Simulation summary

r2SCAN+rVV10 run on tetragonal (P4mm) BaTiO3(001) sandwiched between short-circuited Ir(001) electrodes, 17 cation planes thick, ending in BaO, fcc Ir strained to fit the film, abrupt single-domain model, planes counted from the interface that the polarization points away from (remark: not checked against measurements) finished: N(EF) in cation plane 13 = 1.7e-06 per eV per cation, N(EF) in cation plane 14 = 0.00034 per eV per cation, N(EF) in cation plane 15 = 0.00012 per eV per cation, N(EF) in cation plane 16 = 0.0065 per eV per cation, N(EF) in cation plane 17 = 0.015 per eV per cation
r2SCAN+rVV10 run on a shorted capacitor of tetragonal (P4mm) PbTiO3 (001) between SrO-ended SrRuO3(001) electrodes, 17 cation planes thick, ending in TiO2, cubic perovskite SrRuO3 strained to fit the film, abrupt single-domain model, with Sn in place of all the outermost cations at its top interface, polarized away from the top interface, planes counted from the interface that the polarization points away from (remark: not checked against measurements) finished: N(EF) in cation plane 13 = 0.00087 per eV per cation, N(EF) in cation plane 14 = 0.00054 per eV per cation, N(EF) in cation plane 15 = 0.077 per eV per cation, N(EF) in cation plane 16 = 0.0024 per eV per cation, N(EF) in cation plane 17 = 0.076 per eV per cation
r2SCAN+rVV10 run on short-circuited SrRuO3/BaTiO3/SrRuO3 (001) capacitor with a tetragonal P4mm film and SrO-terminated electrodes, 17 cation planes thick, ending in TiO2, cubic perovskite SrRuO3 strained to fit the film, abrupt single-domain model, with Hf in place of all the outermost cations at its top interface, polarized toward the top interface, planes counted from the interface that the polarization points away from (remark: not checked against measurements) finished: N(EF) in cation plane 13 = 6.4e-05 per eV per cation, N(EF) in cation plane 14 = 9.4e-06 per eV per cation, N(EF) in cation plane 15 = 0.0010 per eV per cation, N(EF) in cation plane 16 = 0.00064 per eV per cation, N(EF) in cation plane 17 = 0.016 per eV per cation
r2SCAN+rVV10 run on tetragonal (P4mm) PbTiO3(001) sandwiched between short-circuited V(001) electrodes, 16 cation planes thick, ending in TiO2 below and PbO above, bcc V strained to fit the film, abrupt single-domain model, polarized away from the top interface, planes counted from the interface that the polarization points away from (remark: not checked against measurements; the electrode is strained by up to 7.9%) finished: N(EF) in cation plane 13 = 0.0066 per eV per cation, N(EF) in cation plane 14 = 0.65 per eV per cation, N(EF) in cation plane 15 = 0.013 per eV per cation, N(EF) in cation plane 16 = 0.45 per eV per cation